When L12 PtNi3 (Pm-3m) (+1.5% biaxial strain in the (001) plane) is calculated with r²SCAN, the density of states within about 0.2 eV of the Fermi level is 1.238 states/eV per atom, the mean Fermi velocity is 2.944 10⁵ m/s, the spin polarisation near the Fermi level is -74.67 %, the largest spin moment on one atom is 0.894 μB, the energy relative to the unstrained cell is 4.840 meV/atom and the mean in-plane stress, positive in tension is 4.118 GPa.
We ran PET-OMat-S (machine-learned potential) on NbN (P-62m) and found that its highest zone-centre vibration of the computed cell is 641.9 cm⁻¹.